[ωB97X-D3(BJ)] gaseous Te(SiH3)2⁻, doublet, anion of: bis(silyl)tellurium: shortest Te–Si bond length (central atom to ligand) = 2.419 Å, longest Te–Si distance from the central atom to a ligand = 2.994 Å, angle Si-Te-Si = 80 °